Calculations on a Hf atom (bonded to 7 O at 1.96 to 2.40 Å; 0.3 Å into the amorphous SiO2 from the SiO2/HfO2 interface nearest the channel's lower face) in a stack of HfO2/SiO2 on Si0.5Ge0.5(001) strained to Si with DFT-HSE06 (remark: one small model of the interface; the alloy is an ordered stand-in) yield a ground-state intrinsic atomic orbital (IAO) charge on the hafnium atom of 1.61 e. With DFT-HSE06, we obtain for a Hf atom (bonded to 4 O at 1.95 to 2.16 Å and 1 N at 2.04 Å; 0.4 Å into the amorphous HfO2 from the SiO2/HfO2 interface nearest the channel's lower face) in a stack of HfO₂/nitrided-SiO₂ gate stack on Si(001) (remark: one small model of the interface) a ground-state intrinsic atomic orbital (IAO) charge on the hafnium atom of 1.56 e. With DFT-HSE06, we obtain for a Hf atom (bonded to 6 O at 1.95 to 2.29 Å; 2.4 Å from the defect's centre; 3.5 Å into the amorphous HfO2 from the interface) at an O vacancy (charge +2; 5.1 Å into the amorphous HfO2 from the interface) in a stack of amorphous HfO₂ film on amorphous Al₂O₃ (remark: one small model of the interface; includes a wider rearrangement of the stack) a ground-state intrinsic atomic orbital (IAO) charge on the hafnium atom of 1.57 e. With DFT-HSE06, we obtain for a Hf atom (bonded to 5 O at 1.94 to 2.16 Å; 2.3 Å from the defect's centre; 1.1 Å into the orthorhombic Hf0.5Zr0.5O2 from the interface) at an O vacancy (charge 0; 0.6 Å into the amorphous SiO2 from the interface) in a stack of o-Hf₀.₅Zr₀.₅O₂(100) on a-SiO₂ (remark: one small model of the interface; the alloy is an ordered stand-in; includes a wider rearrangement of the stack) a ground-state intrinsic atomic orbital (IAO) charge on the hafnium atom of 1.60 e.